We ran r2SCAN+SOC on SrRbGeCl5 (space group C2/c, No. 15) and found that its spin splitting of the valence band is 0.00 meV, its valence-band spin-splitting coefficient α is 0.00 eV Å, its spin-splitting energy ΔE (CB) is 0.00 meV and its conduction-band spin-splitting coefficient α is 0.00 eV Å. When C16H18OS (space group P-1, No. 2) is calculated with r2SCAN+SOC, the spin splitting of the valence band is 0.00 meV, the valence-band spin-splitting coefficient α is 0.00 eV Å, the spin-splitting energy ΔE (CB) is 0.00 meV and the conduction-band spin-splitting coefficient α is 0.00 eV Å. We ran r2SCAN+SOC on Cd2KCsAs2 (space group P4mm, No. 99) and found that its spin splitting of the valence band is 0.00 meV, its spin-splitting energy ΔE (CB) is 0.00 meV and its conduction-band spin-splitting coefficient α is 0.13 eV Å. We ran r2SCAN+SOC on BiSrLiS3 (space group P2_1/m, No. 11) and found that its spin splitting of the valence band is 0.00 meV, its valence-band spin-splitting coefficient α is 0.00 eV Å, its spin-splitting energy ΔE (CB) is 0.00 meV and its conduction-band spin-splitting coefficient α is 0.00 eV Å. We ran r2SCAN+SOC on UCdBa2S6 (space group C2/m, No. 12) and found that its spin splitting of the valence band is 0.00 meV, its valence-band spin-splitting coefficient α is 0.00 eV Å, its spin-splitting energy ΔE (CB) is 0.00 meV and its conduction-band spin-splitting coefficient α is 0.00 eV Å. We ran r2SCAN+SOC on Hf5Ba6S16 (space group I4/mmm, No. 139) and found that its spin splitting of the valence band is 0.00 meV, its valence-band spin-splitting coefficient α is 0.00 eV Å, its spin-splitting energy ΔE (CB) is 0.00 meV and its conduction-band spin-splitting coefficient α is 0.00 eV Å. When MgCsSb (space group P4/nmm, No. 129) is calculated with r2SCAN+SOC, the spin splitting of the valence band is 0.00 meV, the valence-band spin-splitting coefficient α is 0.00 eV Å, the spin-splitting energy ΔE (CB) is 0.00 meV and the conduction-band spin-splitting coefficient α is 0.00 eV Å. We ran r2SCAN+SOC on CaCs2F4 (space group I4/mmm, No. 139) and found that its spin splitting of the valence band is 0.00 meV, its valence-band spin-splitting coefficient α is 0.00 eV Å, its spin-splitting energy ΔE (CB) is 0.00 meV and its conduction-band spin-splitting coefficient α is 0.00 eV Å. When Ca2SrH6 (space group Immm, No. 71) is calculated with r2SCAN+SOC, the spin splitting of the valence band is 0.00 meV, the valence-band spin-splitting coefficient α is 0.00 eV Å, the spin-splitting energy ΔE (CB) is 0.00 meV and the conduction-band spin-splitting coefficient α is 0.00 eV Å. When C10H19Cl2N5O2 (space group P2_1, No. 4) is calculated with r2SCAN+SOC, the spin splitting of the valence band is 0.00 meV and the spin-splitting energy ΔE (CB) is 0.00 meV. When Bi2RbCsO4 (space group C2, No. 5) is calculated with r2SCAN+SOC, the spin splitting of the valence band is 0.00 meV and the spin-splitting energy ΔE (CB) is 24 meV. We ran r2SCAN+SOC on LiAgB2F8 (space group P-3m1, No. 164) and found that its spin splitting of the valence band is 0.00 meV, its valence-band spin-splitting coefficient α is 0.00 eV Å, its spin-splitting energy ΔE (CB) is 0.00 meV and its conduction-band spin-splitting coefficient α is 0.00 eV Å. When AuICl6 (space group P-1) is calculated with r2SCAN+SOC, the spin splitting of the valence band is 0.00 meV, the valence-band spin-splitting coefficient α is 0.00 eV Å, the spin-splitting energy ΔE (CB) is 0.00 meV and the conduction-band spin-splitting coefficient α is 0.00 eV Å. When C13H7Cl3O3 (space group P-1, No. 2) is calculated with r2SCAN+SOC, the spin splitting of the valence band is 0.00 meV, the valence-band spin-splitting coefficient α is 0.00 eV Å, the spin-splitting energy ΔE (CB) is 0.00 meV and the conduction-band spin-splitting coefficient α is 0.00 eV Å. When AlTc3O12 (space group R3c) is calculated with r2SCAN+SOC, the spin splitting of the valence band is 1 meV and the spin-splitting energy ΔE (CB) is 0.00 meV. We ran r2SCAN+SOC on Na3KRb2Br6 (space group C2/m, No. 12) and found that its spin splitting of the valence band is 0.00 meV, its valence-band spin-splitting coefficient α is 0.00 eV Å, its spin-splitting energy ΔE (CB) is 0.00 meV and its conduction-band spin-splitting coefficient α is 0.00 eV Å. When Al2GaCu3Se6 (space group C2, No. 5) is calculated with r2SCAN+SOC, the spin splitting of the valence band is 4 meV, the valence-band spin-splitting coefficient α is 0.15 eV Å and the spin-splitting energy ΔE (CB) is 0.00 meV. When C6H6N9Na3O3 (space group P-62c, No. 190) is calculated with r2SCAN+SOC, the spin splitting of the valence band is 0.00 meV and the spin-splitting energy ΔE (CB) is 0.00 meV. We ran r2SCAN+SOC on AuYCaTe2Se (space group Cmcm, No. 63) and found that its spin splitting of the valence band is 0.00 meV, its valence-band spin-splitting coefficient α is 0.00 eV Å, its spin-splitting energy ΔE (CB) is 0.00 meV and its conduction-band spin-splitting coefficient α is 0.00 eV Å. When C24H8O6 (space group P2_1/c, No. 14) is calculated with r2SCAN+SOC, the spin splitting of the valence band is 0.00 meV, the valence-band spin-splitting coefficient α is 0.00 eV Å, the spin-splitting energy ΔE (CB) is 0.00 meV and the conduction-band spin-splitting coefficient α is 0.00 eV Å. When BaZn2P2 (space group I4/mmm) is calculated with r2SCAN+SOC, the spin splitting of the valence band is 0.00 meV, the valence-band spin-splitting coefficient α is 0.00 eV Å, the spin-splitting energy ΔE (CB) is 0.00 meV and the conduction-band spin-splitting coefficient α is 0.00 eV Å. When La2NICl2 (space group C2/m) is calculated with r2SCAN+SOC, the spin splitting of the valence band is 0.00 meV, the valence-band spin-splitting coefficient α is 0.00 eV Å, the spin-splitting energy ΔE (CB) is 0.00 meV and the conduction-band spin-splitting coefficient α is 0.00 eV Å. We ran r2SCAN+SOC on ZnGaPS (space group R3m) and found that its spin splitting of the valence band is 0.00 meV, its spin-splitting energy ΔE (CB) is 0.00 meV and its conduction-band spin-splitting coefficient α is 0.06 eV Å. When β-Si3N4 (space group P63/m) is calculated with r2SCAN+SOC, the spin splitting of the valence band is 0.00 meV, the valence-band spin-splitting coefficient α is 0.00 eV Å, the spin-splitting energy ΔE (CB) is 0.00 meV and the conduction-band spin-splitting coefficient α is 0.00 eV Å. When Pb8InK3Rb2 (space group R-3m, No. 166) is calculated with r2SCAN+SOC, the spin splitting of the valence band is 0.00 meV, the valence-band spin-splitting coefficient α is 0.00 eV Å, the spin-splitting energy ΔE (CB) is 0.00 meV and the conduction-band spin-splitting coefficient α is 0.00 eV Å. We ran r2SCAN+SOC on elpasolite InLiK2F6 and found that its spin splitting of the valence band is 0.00 meV, its valence-band spin-splitting coefficient α is 0.00 eV Å, its spin-splitting energy ΔE (CB) is 0.00 meV and its conduction-band spin-splitting coefficient α is 0.00 eV Å. We ran r2SCAN+SOC on Ba3CaSn2 (space group Ibam) and found that its spin splitting of the valence band is 0.00 meV, its valence-band spin-splitting coefficient α is 0.00 eV Å, its spin-splitting energy ΔE (CB) is 0.00 meV and its conduction-band spin-splitting coefficient α is 0.00 eV Å. When K2AlP2S7 (space group C2/m) is calculated with r2SCAN+SOC, the spin splitting of the valence band is 0.00 meV, the valence-band spin-splitting coefficient α is 0.00 eV Å, the spin-splitting energy ΔE (CB) is 0.00 meV and the conduction-band spin-splitting coefficient α is 0.00 eV Å. When Bi2AgCsO4 (space group C2/m, No. 12) is calculated with r2SCAN+SOC, the spin splitting of the valence band is 0.00 meV, the valence-band spin-splitting coefficient α is 0.00 eV Å, the spin-splitting energy ΔE (CB) is 0.00 meV and the conduction-band spin-splitting coefficient α is 0.00 eV Å. We ran r2SCAN+SOC on CaSr2F6 (space group Immm, No. 71) and found that its spin splitting of the valence band is 0.00 meV, its valence-band spin-splitting coefficient α is 0.00 eV Å, its spin-splitting energy ΔE (CB) is 0.00 meV and its conduction-band spin-splitting coefficient α is 0.00 eV Å. When CaRa2PoO6 (space group Fm-3m, No. 225) is calculated with r2SCAN+SOC, the spin splitting of the valence band is 0.00 meV, the valence-band spin-splitting coefficient α is 0.00 eV Å, the spin-splitting energy ΔE (CB) is 0.00 meV and the conduction-band spin-splitting coefficient α is 0.00 eV Å. When CoPS (space group Pca2_1, No. 29) is calculated with r2SCAN+SOC, the spin splitting of the valence band is 6 meV and the spin-splitting energy ΔE (CB) is 11 meV.